Task: estimate the HSE result for a Hg-for-Al substitution (Hg_Al) (site 2 of 6) in Al6Cu3Ag (P3m1) (site fraction 1/18).
Answer: density of states within about 0.4 eV of the Fermi energy 0.251 states/eV per atom

Q: What does r²SCAN give for a neutral Al-on-Mo antisite (site 3 of 3) in Mo3Cu4Al4 (Cm) (33-atom cell)?
A: The density of states within about 0.4 eV of the Fermi energy is 0.527 states/eV per atom.

Q: What does BEEF-vdW give for a neutral H interstitial (H_i) in Zr7Te (Fm-3m) (supercell of 32 atoms)?
A: The density of states within about 0.4 eV of the Fermi energy is 1.177 states/eV per atom.

Task: estimate the r²SCAN result for neutral antisite Ag on the Al sublattice (Ag_Al) (site 2 of 3) in Al5Ag7Y (C2) (supercell of 26 atoms).
Answer: density of states within about 0.4 eV of the Fermi energy 0.306 states/eV per atom

Q: What does rVV10 give for a neutral Mo vacancy (V_Mo) (site 4 of 4) in Mo6NbTi (Amm2) (supercell of 32 atoms)?
A: The density of states within about 0.4 eV of the Fermi energy is 0.742 states/eV per atom.

Q: What does GGA-PBEsol give for a neutral C interstitial (C_i) in RuLa (P6_3/mmc) (supercell of 32 atoms) (remark: doubtful)?
A: The density of states within about 0.4 eV of the Fermi energy is 0.661 states/eV per atom.

Task: estimate the LDA result for a Bi-for-vanadium substitution (Bi_V) (next to 6 Se) in V2Mo2S3Se5 (P3m1) (site fraction 1/6).
Answer: density of states within about 0.4 eV of the Fermi energy 0.398 states/eV per atom, spin polarisation in the vicinity of the Fermi level -6.12 %, total spin magnetic moment of the cell 1.552 Bohr magnetons and maximum atom-resolved spin moment 0.554 Bohr magnetons

Q: What does r²SCAN give for a neutral Ni vacancy (V_Ni) (next to 12 Ni) in Ni3Co (P-6m2) (supercell of 36 atoms)?
A: The density of states within about 0.4 eV of the Fermi energy is 1.142 states/eV per atom, the spin polarisation in the vicinity of the Fermi level is -73.21 % and the maximum atom-resolved spin moment is 1.965 Bohr magnetons.